First-principles data

Compound & Space group & Case & Theory & Remark & Result \\
\hline
β-Si3N4(0001) with 6.0 OH and 6.0 NH per nm² & - & reaction [C4H12NSi]* + Ru(tmm)(CO)3 → [C4H12NSi]Ru(tmm)(CO)2* + CO (Ru(tmm)(CO)3 = tricarbonyl(trimethylenemethane)ruthenium) at a full inhibitor layer of bis(dimethylamino)dimethylsilane (bound by SiMe2(NMe2)2 + H* → SiC4H12N* + C2H7N; 2.0 per nm²), 1.50 nm² cell & r2SCAN+rVV10 & not checked against measurements; the slab has a lower form & energy change of reaction from isolated reactants to adsorbed products 0.81 eV; reaction energy between isolated reactants and isolated products 0.95 eV \\
gaseous SbO2(OH)⁺ & - & doublet, cation of: hydroxodioxoantimony & ωB97X-D3(BJ) & - & distance from the Sb centre to the nearest ligand O atom 1.768 angstrom; largest Sb–O separation between centre and ligand 1.915 angstrom; O-Sb-O bond angle (min.) 98 °; maximum O–Sb–O valence angle 133 ° \\
incoming O atom adsorbed on Mo(110) with 8.9 Cl per nm² already on the surface & - & 1.12 nm² cell & RPBE//rev-vdW-DF2 & the same calculation in rev-vdW-DF2 missed its lab check on clean surfaces; the layer rearranges into a higher form than its reference, and a lower one may exist & formation energy ΔE_f with respect to gaseous H2O and H2 -0.29 eV; ΔΔE_ads vs. clean surface (positive = weaker binding) 1.12 eV \\
dissociative attachment process e + WF5Cl → Cl + WF5⁻ in the gas phase & - & - & CCSD(T)//ωB97X-D3(BJ) & not checked against measurements; some of this molecule's thresholds have a large triples correction & thermochemical threshold at 0 K 0.82 eV \\
surface reaction CH3N_ads → CH2N_ads + H_ads on CoSi(100), Co/Si termination & - & - & rev-vdW-DF2 & this method missed its lab check & activation barrier relative to the adsorbed reactant 0.66 eV \\
tetragonal zirconium dioxide & - & Ce substituting for Zr (Ce_Zr) & r2SCAN with HSE06 band edges & not checked against measurements & lowest value of q among the stable charge states -1 e \\
a-Ta2O5 (4.7 OH/nm²) & - & reaction [C4H12NSi]* + Ru(tmm)(CO)3 → [C4H12NSi]Ru(tmm)(CO)2* + CO (Ru(tmm)(CO)3 = tricarbonyl(trimethylenemethane)ruthenium) at a full inhibitor layer of bis(dimethylamino)dimethylsilane (bound by SiMe2(NMe2)2 + H* → SiC4H12N* + C2H7N; 3.1 per nm²), less one molecule per cell,, 1.27 nm² cell & HSE06-D3(BJ)//r2SCAN+rVV10 & not checked against measurements; an unconfirmed saddle; one patch of a glass that a learned potential made; the slab has a lower form & apparent activation energy relative to the separated reactants 1.53 eV; activation barrier from the adsorbed state 2.08 eV \\
reaction Mo(N(CH3)2)2* + H* → Mo(N(CH3)2)* + HN(CH3)2* on Si-terminated tetragonal MoSi2(112) & - & - & optB88-vdW//rev-vdW-DF2 & this method puts whole depositions too far uphill & reaction energy for separately adsorbed reactants and products 0.71 eV \\
the aqueous cleavage of the Ge-O bond of GeF3-OGe(OH)3 (a cluster model of GeO2) by H2O2 (keeping its O-O bond) & - & 3 further explicit waters, etchant at 1 mol/L, associative path & r2SCAN-D4/SMD//B3LYP-D4 & this method missed its lab check & ΔG of the fifth intermediate (adduct) vs. separated reactants at 25 °C -20.8 kJ mol⁻¹; Gibbs energy of the sixth activated complex (Ge-O cleavage) minus the summed Gibbs energies of the isolated reactants at 25 °C -10.3 kJ mol⁻¹; Gibbs free energy change from the separated reactants to the product complex at 25 °C -34.6 kJ mol⁻¹ \\
the reaction CH3C* → CH2C* + H* on Si-terminated ZrSi2(021) (axes c < a < b) & - & - & r2SCAN+rVV10//rev-vdW-DF2 & the same calculation in rev-vdW-DF2 missed its lab check & activation barrier relative to the adsorbed reactant 0.92 eV \\
S solute at the Σ9(114)[1-10] STGB in fcc Ir & - & most stable interstitial site, one solute atom per 1.25 nm² & r2SCAN meta-GGA & this method missed its lab check & segregation energy relative to a substitutional site in bulk Ir (negative = favorable segregation) -1.72 eV \\
Pd5Ca & P6/mmm & - & HSE06 hybrid DFT & not checked against measurements; this method has a lower state, which isn't used & ballistic conductance per unit area across the (0001) plane 0.848 ×10¹⁵ S/m²; ballistic conductance per unit area across the (10-10) plane 0.575 ×10¹⁵ S/m²; ballistic conductance per unit area across the (11-20) plane 0.582 ×10¹⁵ S/m²; ballistic conductance per unit area across the (10-11) plane 0.809 ×10¹⁵ S/m²; orientation-averaged ballistic conductance per unit area 0.728 ×10¹⁵ S/m² \\
Si(110):H (1 H per top Si) & - & etch step (*Si)(*SiH)2Si(OH) + H2O(g) + H2O(g) → (*Si)(*SiH)Si(OH)2 + *SiH2 + H2O(g) (H2O breaking the Si-Si chain bond, with a second H2O as the proton's relay), 1.25 nm² cell & r2SCAN+rVV10 & not checked against measurements & ΔE_ads of the co-adsorbed reactant pair (negative if favorable) -0.87 eV; ΔE_rxn with reactants and products at infinite separation 0.10 eV; energy of the adsorbed products relative to the separated reactants -0.11 eV; desorption energy of the gas-phase product 0.22 eV \\
Si vacancy with added 3 H near the interface of SiO2 on the polar faces of 4H-SiC & - & 3.2 Å into the 4H-SiC from interface 1, the Si face, (0001), of 4H-SiC against SiO2 & HSE06 hybrid DFT & one site in one model & total spin magnetic moment (q = +1) 0.00 μB \\
amorphous phase of In-Ga-Zn-O with 3:1:1 cation stoichiometry & - & O atom (bonded to 2 In, 1 Ga and 1 Zn at 1.89 to 2.29 Å), defect-free, quenched sample 4 & HSE06 on r2SCAN geometries & such values missed their lab check; a learned potential made the glass & ¹⁷O quadrupole coupling C_Q (eQV_zz/h) 2.56 MHz \\
formation of the CO⁺/Rh(CO)⁻ ion pair in electron collisions with free Rh(CO)2 molecules & - & - & PBE0-D3(BJ)//ωB97X-D3(BJ) & not checked against measurements & thermochemical threshold at 0 K 14.46 eV \\
Nb4N3 & I4/mmm & Al migration by the vacancy mechanism, on Nb's site, paired with a vacancy of Nb, rich limits set by the pure elements or spontaneous vacancies, ignoring other compounds & r2SCAN meta-GGA & this method missed its lab check; diffusion in real samples may be far faster & activation energy of diffusion with equilibrium vacancies, Nb-rich 4.97 eV; activation energy of diffusion with equilibrium vacancies, N-rich 3.34 eV \\
removal of CO from gaseous Pt(CO)2(NH3) to leave Pt(CO)(NH3) & - & - & ωB97M-V//ωB97X-D3(BJ) & not checked against measurements & BDE at 0 K 0.58 eV \\
formation of a rearranged CrS2⁺ ion via e⁻ + CrS3 → CrS2⁺ + S + 2e⁻ in the gas phase & - & - & B2GP-PLYP-D3(BJ)//ωB97X-D3(BJ) & not checked against measurements & thermochemical threshold at 0 K 9.86 eV \\
a-InGaZnO4 & - & O atom (neighbours Ga at 1.89 Å (which has 4 O), In at 2.07 Å (5 O), In at 2.14 Å (4 O); 2.32 Å from the defect) at an O vacancy (charge +1; the missing O was bonded to 3 In and 1 Zn; nearest metals Zn at 1.8 Å, In at 2.0 Å, In at 2.3 Å, In at 2.5 Å and Ga at 3.6 Å) & HSE06 on r2SCAN geometries & not checked against measurements; a learned potential made the glass; this form is never the stable one in HSE06 & isotropic hyperfine interaction constant of the ¹⁷O nucleus -76.0 MHz; principal ¹⁷O hyperfine coupling constant of smallest magnitude -62.0 MHz; ¹⁷O hyperfine principal value (intermediate in magnitude) -62.0 MHz; largest-magnitude principal value of the ¹⁷O hyperfine tensor -105 MHz \\
gas-phase dissociative ionization e⁻ + Ir(C5Me5)(cod) → Ir(cod) + C5Me5⁺ + 2 e⁻ & - & cod: 1,5-cyclooctadiene & ωB97M-V//ωB97X-D3(BJ) & not checked against measurements & thermochemical threshold at 0 K 12.03 eV \\
gas-phase dissociative ionization e⁻ + Te(SiMe3)F → Te(SiMe3)⁺ + F + 2 e⁻ & - & - & B2GP-PLYP-D3(BJ)//ωB97X-D3(BJ) & not checked against measurements & thermochemical threshold at 0 K 11.24 eV \\
removal of C2H4 from gaseous TaF5(C2H4) to leave TaF5 & - & - & B2GP-PLYP-D3(BJ)//ωB97X-D3(BJ) & not checked against measurements & BDE at 0 K 0.47 eV \\
CH3CH2CH2C adsorbed on Ni(111) & - & - & optB88-vdW//rev-vdW-DF2 & the same calculation in rev-vdW-DF2 missed its lab check & formation energy ΔE_f with respect to gaseous CH4 and H2 2.33 eV \\